r2SCAN+rVV10 with HSE06 band edges run on ordered Hg₀.₇₅Cd₀.₂₅S [I4̄2m, no. 121], manganese atom occupying a cadmium lattice site, at the allowed chemical potentials that minimize its formation energy finished: formation energy for EF in the middle of the band gap = 0.03 eV
r2SCAN+rVV10 run on barium iridium germanide (BaIrGe) [P4/nmm, no. 129] finished: ΔEf = -0.66 eV atom⁻¹
r2SCAN with HSE06 band edges run on ZnInGaO₄ (IGZO) [R3m, no. 160], rhenium atom occupying a zinc lattice site, at the allowed chemical potentials that minimize its formation energy finished: formation energy for EF in the middle of the band gap = -1.02 eV
HSE06 + SOC run on potassium palladium sulfide (K₂PdS₂) [Immm, no. 71], p-type carriers finished: peak thermoelectric power factor per relaxation time at 300 K = 31 ×10¹⁰ W/(m K² s), peak thermoelectric power factor per relaxation time at 600 K = 60 ×10¹⁰ W/(m K² s), peak thermoelectric power factor per relaxation time at 900 K = 79 ×10¹⁰ W/(m K² s)
r²SCAN run on SrGa2B2O7 [Cmcm], at 300 K finished: median free path ℓ of the phonons that carry heat = 7.6 nm, median speed of heat-carrying phonons = 2.4 km/s, median lifetime of the phonons responsible for heat conduction = 3.3 ps
r2SCAN + SOC run on lanthanum magnesium manganese carbide (La₂MgMnC) [P4/mmm, no. 123] finished: magneto-crystalline anisotropy energy density K_MCA = 0.047 MJ/m³, E_MCA = 0.035 meV per magnetic atom
r2SCAN with HSE06 band edges run on barium tin oxide (BaSn₂O₃) [C2/c, no. 15], barium on the tin site, at the allowed chemical potentials that minimize its formation energy finished: formation energy for EF in the middle of the band gap = 0.67 eV
r²SCAN run on Ba-Pt-In compound Ba₂Pt₂In [C2/c, no. 15] finished: electric field gradient (EFG) Vzz at platinum nuclei = 28.8 ×10²¹ V/m², asymmetry parameter of the electric field gradient at Pt = 0.50
HSE06 + SOC run on InₓGa₁₋ₓN (x = 0.1875)–InₓGa₁₋ₓN (x = 0.0625) heterointerface, pseudomorphic on GaN(0001) (remark: this method failed a lab check: barrier for holes) finished: VBO (In₀.₁₈₇₅Ga₀.₈₁₂₅N − In₀.₀₆₂₅Ga₀.₉₃₇₅N) = 0.111 eV
r²SCAN run on P2O5 [Fdd2], at 300 K finished: v_median of heat carriers along the axis of smallest κ = 1.9 km/s
r2SCAN+rVV10 run on Ag (001)/α-silicon nitride-type Si₃N₄ (101̄0) (remark: this method failed its lab check) finished: separation work = 1.09 J/m², adhesion work (no more than twice the surface energy of the metal) = 1.09 J/m², contact angle (CA) = 99 °
r2SCAN+rVV10 run on Cmcm ZrSi₂ (010)/Fm3̄m Rb₂PbCl₆ (100) junction (remark: this method failed a lab check: work of separation) finished: ideal work of separation (W_sep) = 0.42 J/m²